Calculated properties

LiBaSeF (P4/nmm) by WC -> cell volume per atom 21.1 A^3/atom
TaTiSi2 (R-3m), on the lattice of TaMoSi2 by DFT (r2SCAN) -> D(E) averaged from about 0.2 eV below to about 0.2 eV above E_F 0.542 states/eV per atom, average electron speed at the Fermi level 4.450 10⁵ m/s
hafnium molybdenum zirconium silicide (HfMoZr₂Si₄) (Pmmm) by hybrid DFT (HSE06) -> D(E) averaged from about 0.2 eV below to about 0.2 eV above E_F 0.364 states/eV per atom
yttrium ruthenium oxide (Y₆RuO₁₂) (R3̄) by DFT-LDA (remark: doubtful: it includes the strain energy of another functional's geometry) -> formation energy -3.37 eV per atom
RhCs₃ClF₅ (Cm) by PET-MAD-S 1.6 (machine-learned potential) -> formation energy -2.46 eV per atom
Mo4Mn5CrNi2 (C2/m) by DFT-LDA -> D(E) averaged from about 0.4 eV below to about 0.4 eV above E_F 1.010 states/eV per atom
Ga3AlTeSe3 (P3m1), +1% biaxial strain in the (0001) plane by r2SCAN+D3(BJ) -> E_strain 1.775 meV per atom, average in-plane stress (σ_xx + σ_yy)/2 (tensile > 0) 1.100 GPa
iron nickel germanide (Fe₂Ni₃Ge) (P3̄m1) by MS2 (remark: doubtful: it includes the strain energy of another functional's geometry) -> formation energy -0.10 eV per atom